Calculated properties

Crystal	Symmetry	System	Functional	Remark	Result
PdNiCu4	P4/mmm	-	PET-OMat-S (machine-learned potential)	-	shear modulus (Hill average) 49.83 GPa; Young's modulus (Hill average) 135.3 GPa; elastic constant C11 225.9 GPa; elastic constant C12 99.75 GPa; elastic constant C13 150.8 GPa; elastic constant C33 172.1 GPa
TiGeO4	P2/c	erbium incorporated on the titanium sublattice, on 1 of 4 sublattice sites	HSE06 hybrid DFT	doubtful	calculated widest gap near the Fermi level 2.918 eV
ordered Ga0.5Al0.5As0.75Sb0.25	Cmm2	sulfur incorporated on the arsenic sublattice (site 1 of 2), on 1 of 12 sublattice sites	r2SCAN meta-GGA	-	calculated widest gap near the Fermi level 0.635 eV; calculated gap between filled and empty levels 0.000 eV
SrMgAg	Pnma	-	r2SCAN+D4	doubtful: it includes the strain energy of another functional's geometry	formation energy -0.21 eV/atom
GaAlNSb	Cc	(010) surface, 3.7 Å film	DFT-LDA	-	electron affinity 3.83 eV
(100) InAl8 surface	I4/mmm	thickness t = 8.8 Å	DFT (PBEsol)	-	work function 3.86 eV
BaSi2	P4332	sulfur incorporated on the silicon sublattice, on 1 of 32 sublattice sites	DFT (PBEsol)	-	lattice constant a 6.678 Å; mean distance from the doped site to its 3 nearest neighbours 2.745 Å; change in volume per atom 0.852 %
V	Im-3m	antimony substitutional, on 1 of 32 sublattice sites	r2SCAN+SOC	-	substitution energy -0.87 eV
MgCd2Hg2S5	Imm2	neutral S interstitial, 30-atom cell	HSE03	-	calculated widest gap near the Fermi level 1.281 eV; calculated gap between filled and empty levels 1.281 eV
Ga2Al2P3Sb	P3m1	-	PET-OMat-S (machine-learned potential)	-	bulk modulus 67 GPa
(110) WCrFeAl surface	F-43m	thickness t = 8.3 Å	DFT (PBEsol)	-	calculated band gap 0.00 eV
(10-10) MgLaZn surface	P-62m	thickness t = 19.1 Å	DFT (PBEsol)	-	surface energy 1.10 J/m2